Computed values

[LAK on r2SCAN geometries] amorphous multicomponent oxide with In, Ga and Zn cations in a mole ratio of 4:2:3, hydroxyl's H at interstitial H (charge -1; with two electrons trapped on metals) (remark: such values missed their lab check, which had only other elements; a learned potential made the glass; most sites may ionize in a larger cell; some sites include a lasting rearrangement of the glass; most sites are probably less stable than at charge +1): average absolute value of C_Q(²H) across 23 sites = 0.227 MHz, ²H quadrupole coupling e²qQ/h (C_Q), smallest magnitude among 23 sites = 0.111 MHz, upper end of the range of ²H C_Q magnitudes at 23 sites = 0.291 MHz, 1σ width of the distribution of ²H quadrupolar coupling (C_Q) magnitudes over 23 sites = 0.051 MHz, avg. absolute ²H QCC (C_Q, 3 sites, attached O bonded to 1 Ga + 1 Zn) = 0.184 MHz, size of the quadrupole coupling C_Q of ²H (mean over the 4 sites where its O is bonded to 2 In) = 0.227 MHz
[RPBE//rev-vdW-DF2] elementary step Mo(C6H6)* → Mo* + C6H6* over the (110) facet of molybdenum with oxygen preadsorbed at 10.7 atoms nm⁻², cell cross-section 1.12 nm^2 (remark: the layer has a lower arrangement that the search missed; only an estimate, as no saddle converged): reaction barrier measured from the adsorbed reactant = 2.08 eV
[r2SCAN+rVV10] polar orthorhombic (Pca21) HfO2 with Al on 6.25% of the cation sites and Nb on 6.25% of the cation sites, (001) film at 0% biaxial strain, one quasi-random Hf28Al2Nb2O64 cell, single domain, axis 1 the long one and 3 along the polarization as counted from fluorite (remark: not checked against measurements): elastic tensor component C11 = 348 GPa, elastic tensor component C22 = 402 GPa, elastic tensor component C33 = 404 GPa, elastic tensor component C23 = 133 GPa, elastic tensor component C13 = 100 GPa, elastic tensor component C12 = 130 GPa
[r2SCAN+rVV10] SiCl2 adsorbed on Si(100)-(2×1), with one OH and one H on each dimer, and every OH on the same side of the row, coverage 0.85 per nm², intact (remark: not checked against measurements; at best metastable, as a reacted form is lower in r2SCAN+rVV10): adsorption energy, defined as E(adsorbate/surface) − E(surface) − E(free adsorbate) = -1.21 eV
[PBEsol] W_5/ML-WS2 (ML = monolayer), lowest-energy structure found, unreacted with the surface (remark: the same calculation in r2SCAN+rVV10 missed its lab check; rests on an intact structure that is metastable against reacting with the surface): per-atom dissociation energy of the supported cluster into isolated adatoms = 3.68 eV, detachment energy of one atom to an isolated adatom = 4.32 eV, energy per metal atom referenced to the bulk phase of the metal = 3.59 eV, energy released per atom on forming the adsorbed cluster from free gas-phase atoms (positive if exothermic) = 5.55 eV
[PBEsol ΔSCF on r2SCAN+rVV10 geometries] pristine CoSi2(111) terminated by a complete Si–Co–Si triple layer, surface Si atom (bonded to 3 Co and 3 Si, and to O of the adsorbate; 0.1 Å below the adsorbate-free surface's top heavy atom) beside intact adsorbed EtCOOH, θ = 0.91 nm⁻² (remark: its lab check passed, but had no case like this; at best metastable, as a reacted form is lower): Si 2p3/2 XPS peak position on a Fermi-referenced binding-energy scale calibrated with one measured line = 99.88 eV, XPS chemical shift of Si 2p3/2 from the substrate component = 0.30 eV
[B3LYP-D4/C-PCM] second transition state in the aqueous cleavage of the Si-O bond of SiF2-O in the ring SiF2O(SiH2O)4 (a cluster model of SiO2) by water (helped by H3PO4), 3 further explicit waters, etchant at 1 mol/L, associative path; at this point: H transfer: interatomic distance r(Si-O) for the bond to the departing group = 1.833 Å, imaginary frequency magnitude = 570 cm^-1
[ωB97X-D3(BJ)] transition state of the gas-phase reaction Al(CH3CH(CH3)O)(CH3)2 + HOSiH2OSiH2OH → Al(OSiH2OSiH2OH)(CH3)2 + CH3CH(CH3)OH, singlet path; path: proton relay through the neighboring OH; second reactant: a molecular model of a pair of neighbouring silanols; surface modeled: silica: distance between the Al and O atoms of the bond being broken = 1.85 Å, Mayer bond order of the scissile aluminum–oxygen bond = 0.69, H-O distance (shorter breaking bond) = 1.09 Å, H-O Mayer bond order (shorter breaking bond) = 0.63, H-O distance (longer breaking bond) = 1.24 Å, H-O Mayer bond order (longer breaking bond) = 0.47
[RPBE//rev-vdW-DF2] Ti(N(CH3)2)2 adsorbed on Si-terminated TiSi(210) (axes b < c < a) (remark: the same calculation in rev-vdW-DF2 missed its lab check): formation energy relative to Ti(s), CH4(g), NH3(g) and H2(g) = 3.61 eV
[r2SCAN+rVV10] atomic nitrogen adsorbed on the clean (111) facet of Ir, θ = 0.98 nm⁻²: Q_Bader(adsorbate), net = -0.79 e, ΔΦ_ads = 0.02 eV, magnitude of the net Hirshfeld spin moment on the adsorbate = 0.00 Bohr magnetons
[transition-state theory on r2SCAN+rVV10] low-cristobalite SiO2(101) with 4.9 single silanol groups per square nanometre, reaction O-SiH3* + N2O → O-SiH2(OH)* + N2 (oxidant's insertion; following O-H* + SiH3(NiPr2) → O-SiH3* + HNiPr2; the grafted Si is bonded to one O of the surface), periodic surface cell, 1.63 nm² (remark: not checked against measurements): log10[k(300 °C)/s⁻¹], starting from the adsorbed state = -4.7, log10[k(400 °C)/s⁻¹], starting from the adsorbed state = -2.1
[PBEsol] orthorhombic HfSi2 in Cmcm (remark: not checked against measurements): Schottky defect formation energy per formula unit, non-interacting defects = 2.48 eV, formation energy of a well-separated antisite pair = 4.99 eV, Hf Frenkel pair formation energy for well-separated defects = 7.06 eV, Si Frenkel pair formation energy for well-separated defects = 4.32 eV